| Compound | Case | Method | Outward movement of the Zr atom [Å] |
|---|---|---|---|
| clean monoclinic ZrO₂(1̄11) surface | top Zr atom (originally bonded to 6 O) carrying 2 OCH3 (the surface has 2 H on its O atoms), in-plane supercell area: 1.33 nm2 | r2SCAN+rVV10 | -0.02 |